DFT results

We ran RPBE//rev-vdW-DF2 on the reaction MoCp(CO)(NO)* → Mo(CO)(NO)* + (Cp)* on Mo(110) (remark: a much lower path may exist; an earlier saddle may be higher; no saddle, and the path may rise further) and found that its peak energy of the proposed reaction pathway with respect to the adsorbed reactant is 2.42 eV. We ran transition-state theory on optB88-vdW//r²SCAN+rVV10 on the reaction Mo(CO)6 → Mo(CO)5* + CO on β-Si3N4(0001) with mixed OH/NH termination (6.0 and 6.0 groups per nm², respectively) (1.50 nm² supercell, gas pressure 10 Pa) (remark: r2SCAN+rVV10 missed its lab check on sticking probabilities; the slab has a lower form) and found that its log10 of the net turnover frequency in s⁻¹ at 150 °C, neglecting competing reactions is -9.7, its log10 of the net turnover frequency in s⁻¹ at 250 °C, neglecting competing reactions is -7.9, its log10 of the net turnover frequency in s⁻¹ at 350 °C, neglecting competing reactions is -6.6 and its log10 of the net turnover frequency in s⁻¹ at 450 °C, neglecting competing reactions is -5.6. When a missing O atom next to a N-on-O substitution in alpha-quartz SiO2 (lowest-energy configuration for each charge state) is calculated with HSE06 (remark: not checked against measurements), the ΔE_f (q = -1, E_F = E_VBM) at a hydrostatic volume change ΔV/V_0 = -1.5% is -7 meV, the ΔE_f (q = -1, E_F = E_VBM) at a hydrostatic volume change ΔV/V_0 = +1.5% is 5 meV, the strain-induced shift in formation energy under -2% in-plane biaxial strain on (001), q = -1, E_F = E_VBM is 8 meV, the strain-induced shift in formation energy under +2% in-plane biaxial strain on (001), q = -1, E_F = E_VBM is -14 meV, the strain-induced shift in formation energy for the lowest-energy defect orientation, uniaxial stress along [100], -1% strain, q = -1, E_F = E_VBM is -30 meV and the strain-induced shift in formation energy for the lowest-energy defect orientation, uniaxial stress along [100], +1% strain, q = -1, E_F = E_VBM is -42 meV. We ran r²SCAN on r²SCAN+rVV10 geometries on the adsorbed product of the step O-H* + MoO2Cl2 → O-MoO2Cl* + HCl on (010) β-Ga2O3 hydroxylated to 5.8 bridging and 5.8 terminal OH/nm² (adsorbed at an areal density of 0.73/nm²) (remark: the product may have lower forms) and found that its ΔE_vac relative to the adsorbate-free surface is 0.38 eV.